Compound  Space group  Case  Method  Remark  Result
interstitial H near the interface of amorphous HfO2 on amorphous InGa3Zn2O8  -  3.8 Å into the amorphous HfO2 from interface 2, bonded to 1 O at charge +1, bonded to 3 Hf at charge -1  HISS  one site in one model; one charge is only metastable; the same calculation in HSE06 missed its lab check  transition level above valence band of amorphous InGa3Zn2O8 (+1/0) 6.23 eV
Si(100)-(2×1):Cl with one Cl on each dimer atom  -  etch step (*Si)SiCl3 + Cl(g) → *Si• + SiCl4(g) (Cl• breaking the last Si-Si back bond; once the site has reacted with 2 Cl2), 1.18 nm^2 surface supercell  HSE06-D3(BJ)//r²SCAN+rVV10  not checked against measurements; includes the strain of a crowded layer; without the halogen atom's spin-orbit coupling  adsorption energy before reaction (negative if bound) -0.30 eV; reaction energy (from the separated reactants to the separated products) -4.20 eV
a-InZnO (In:Zn = 2:1)  -  O atom (neighbours Zn at 1.95 Å (which has 4 O), In at 2.15 Å (6 O), In at 2.22 Å (4 O), In at 2.23 Å (6 O); 3.39 Å from the defect) at an O vacancy (charge +1; the missing O was bonded to 4 In; nearest metals In at 2.0 Å, In at 2.3 Å, In at 2.4 Å, In at 2.8 Å and Zn at 3.7 Å)  LAK on r²SCAN geometries  not checked against measurements; a learned potential made the glass; the structure isn't a minimum in HSE06; it may ionize in a larger cell; this form is never the stable one in HSE06  isotropic ¹⁷O hyperfine coupling -31.6 MHz; principal ¹⁷O hyperfine value (smallest in size) -24.0 MHz; principal ¹⁷O hyperfine value (middle in size) -24.1 MHz; principal ¹⁷O hyperfine value (largest in size) -46.6 MHz
Rh adatom on Cu(100)  -  -  r²SCAN+rVV10  this method missed its lab check on metal adatoms  adsorption energy from the free atom (negative if bound) -4.096 eV
Ru-substituting Co at the [001] symmetric tilt Σ5 (310) grain boundary in CsCl-type RuAl  -  solute replacing Ru at 2.5 Å from the GB plane, coverage of 1 atom per 0.84 nm²  r2SCAN  not checked against measurements  segregation energy from a substitutional site in bulk RuAl (negative if bound) 0.14 eV
zinc-blende BP  -  S_P  HSE06  a further charge may be stable; this method missed its lab check  highest stable charge 1 e; lowest stable charge 0.00 e
monoclinic HfZrO4  Pc, no. 7  Mg_Hf, polar orthorhombic phase, Hf and Zr in alternate (001) planes, charge -1, spin 1/2, about C1 symmetry, nucleus: Mg with 6 O at 2.10 to 2.21 Å, part of the defect, 2.11 Å from the atom with the most spin  DD-PBE0 on HSE06 geometries  the isotropic part lacks core polarization  isotropic ²⁵Mg hyperfine coupling a 2.63 MHz; axial ²⁵Mg hyperfine coupling b (A∥ = a + 2b) -0.25 MHz
wurtzite GaN with Yb on 4.17% of the cation sites  -  stress-free, one quasi-random Ga46Yb2N48 cell, lowest unconstrained path found for polarization reversal in 48 formula units  PBEsol  not checked against measurements  switching barrier 107.1 meV per formula unit
4H-SiC  P63mc  Au on Si's site, on the hexagonal site of Si, net spin 2 μB at charge -1 and 1 μB at charge -2  HISS  from an extrapolated curve; such barriers missed their lab check, and real ones can be far lower  classical capture barrier from the configuration-coordinate curves (electron capture at charge -1) 0.78 eV
polar orthorhombic (Pca21) Hf0.5Zr0.5O2 with Er on 12.5% of the cation sites and compensating vacancies on 3.12% of the O sites  -  stress-free, one quasi-random Hf14Zr14Er4O62 cell, uniform polarization reversal with oxygen crossing the cation planes, through Pbcm  HSE06 on r²SCAN+rVV10 geometries  not checked against measurements  switching barrier 191.8 meV per formula unit
H⁻ + WHCl2⁺ ion-pair channel of gas-phase WH2Cl2 under electron impact  -  -  B2GP-PLYP-D3(BJ)//ωB97X-D3(BJ)  not checked against measurements  thermochemical threshold energy at 0 K 10.40 eV
amorphous SiO2 film surface with an areal OH density of 4.1/nm²  -  reaction [CHO2]* + MoO2Cl2 → Cl* + [CHO2]MoO2Cl at a full inhibitor layer of HCOOH (bound by HCOOH + OH* → CHO2* + H2O; 4.1 per nm²), less one molecule per cell,, A = 1.45 nm², P = 10 Pa  transition-state theory on ωB97M-V//r²SCAN+rVV10  not checked against measurements; one patch of a glass that a learned potential made; the slab has a lower form; with estimated vibrations  log10 of the rate constant of the reaction from the adsorbed state in s⁻¹ (400 °C) 0.4
amorphous In-Ga-Zn-O (In:Ga:Zn = 4:2:3)  -  H atom (neighbours Ga at 1.81 Å (which has 4 O), In at 1.84 Å (4 O); nearest O at 2.31 and 2.39 Å) at interstitial H (charge -1; as H on metal; nearest metals Ga at 1.8 Å, In at 1.8 Å, Zn at 2.5 Å, In at 2.8 Å and Ga at 2.8 Å)  HSE06 on r²SCAN geometries  such values missed their lab check, which had only other elements; a learned potential made the glass; usually not the lowest form at this charge  quadrupole coupling C_Q of ²H 0.067 MHz; field-gradient asymmetry η 0.14
hydrogenated amorphous silicon, with 10% H (modelled as H12Si108)  -  one H2 molecule, at one cell's lowest site, centred 2.29 Å from the nearest atom of the undisturbed glass, closest contact H to H 2.27 Å, at rest  r²SCAN+rVV10  a learned potential made the glass  Bader charge of the molecule -0.02 e; bond length in the molecule 0.746 Å; largest displacement of an atom of the glass 0.10 Å; strain energy of the glass 0.01 eV
the gas-phase dissociative ionization e⁻ + InMe(OMe) → In(OMe)⁺ + CH3 + 2 e⁻  -  -  ωB97M-V//ωB97X-D3(BJ)  not checked against measurements  thermochemical threshold energy at 0 K 8.91 eV
otherwise H-terminated GaN(0001)  -  reaction NH2* + H* → NH3(g) (recombinative desorption) at two neighbouring top atoms (Sc-NH2 and Ga-H), H adatoms at 0.75 per surface atom, 1.05 nm² cell  RPBE//r²SCAN+rVV10  r2SCAN+rVV10 missed its lab check on barriers; the surface rearranged as it relaxed  activation barrier 1.87 eV; reverse barrier (from the adsorbed products) 0.72 eV; overall barrier (largest rise from any state to a later one, desorption included) 2.19 eV